tetragonal NiCoY$_2$B$_2$N$_2$ (space group P$\bar{4}$m2, tetragonal), $\mathrm{Cd_{Co}}$ center, 1 of 4 replaced
functional: LDA
density of states within about 0.4 eV of the Fermi level: 0.371 states/eV per atom

trigonal Pd$_3$HfTe$_7$Se (space group P3m1, trigonal), $\mathrm{S_{Te}}$ center (site 2 of 7), 1 of 21 replaced
functional: rVV10
density of states within about 0.4 eV of the Fermi level: 0.474 states/eV per atom

tetragonal AlZr$_6$Mg (space group P4/mmm, tetragonal), $\mathrm{Mn_{Mg}}$ center, 1 of 4 replaced
functional: HSE06
density of states within about 0.4 eV of the Fermi level: 0.726 states/eV per atom
spin polarisation near the Fermi level: 2.81 %
largest spin moment on one atom: 4.522 μB

tetragonal Zn$_2$AuRu (space group P4/mmm, tetragonal), neutral $\mathrm{v_{Zn}}$ center, calculated in a cell of 32 atoms
functional: PBEsol
density of states within about 0.4 eV of the Fermi level: 0.512 states/eV per atom

cubic V$_4$ZrHf (space group F$\bar{4}$3m, cubic)
functional: rVV10
density of states within about 0.4 eV of the Fermi level: 1.984 states/eV per atom

monoclinic Sn$_6$Y$_{18}$PTe$_{11}$ (space group C2, monoclinic)
functional: HSE06
density of states within about 0.4 eV of the Fermi level: 0.253 states/eV per atom

tetragonal Ni$_2$PdWGe$_2$ (space group P4mm, tetragonal), neutral $\mathrm{Pd_{Ni}}$ center, calculated in a cell of 24 atoms
functional: r²SCAN+rVV10
density of states within about 0.4 eV of the Fermi level: 0.647 states/eV per atom

cubic Ir$_7$Y$_4$Ge$_6$ (space group Im$\bar{3}$m, cubic)
functional: v2-sregTM
density of states within about 0.4 eV of the Fermi level: 0.382 states/eV per atom

ReO3-type titanous fluoride, $\mathrm{Co_{Ti}}$ center, 1 of 8 replaced
functional: r2SCAN
remark: doubtful: the run may have ended in a false, metastable or unconverged electronic or spin state
density of states within about 0.4 eV of the Fermi level: 0.477 states/eV per atom
spin polarisation near the Fermi level: 45.61 %
net spin moment of the cell: 8.381 μB
largest spin moment on one atom: 2.535 μB

cubic Cu$_4$PdSb (space group F$\bar{4}$3m, cubic), neutral $\mathrm{Pd_{Sb}}$ center, calculated in a cell of 24 atoms
functional: rev-vdW-DF2
density of states within about 0.4 eV of the Fermi level: 0.406 states/eV per atom

triclinic Si$_3$C (space group P$\bar{1}$, triclinic)
functional: r2SCAN
density of states within about 0.4 eV of the Fermi level: 0.190 states/eV per atom

Pt2CuAl2 (space group P4/mbm)
functional: vdW-DF-cx
density of states within about 0.4 eV of the Fermi level: 0.250 states/eV per atom

RuRhAlSi (space group F-43m), neutral Al vacancy, 32-atom cell
functional: mBEEF
density of states within about 0.4 eV of the Fermi level: 0.144 states/eV per atom

hexagonal PtTi$_3$C$_2$ (space group P6$_3$/mmc, hexagonal), $\mathrm{Si_{C}}$ center, 1 of 16 replaced
functional: HSE06
density of states within about 0.4 eV of the Fermi level: 0.393 states/eV per atom

orthorhombic CoMn$_2$B$_2$ (space group Cmmm, orthorhombic), $\mathrm{Pd_{Co}}$ center, 1 of 6 replaced
functional: r2SCAN
density of states within about 0.4 eV of the Fermi level: 0.391 states/eV per atom
spin polarisation near the Fermi level: 20.37 %
net spin moment of the cell: 41.46 μB
largest spin moment on one atom: 2.909 μB

tetragonal ytterbium nickel borocarbide (YbNi$_2$B$_2$C) (space group I4/mmm, tetragonal), $\mathrm{Fe_{Ni}}$ center, with 25% iron
functional: PBEsol
remark: doubtful: the average over energy may be far from the value at the Fermi level itself, and can even change the other way
density of states within about 0.4 eV of the Fermi level: 1.809 states/eV per atom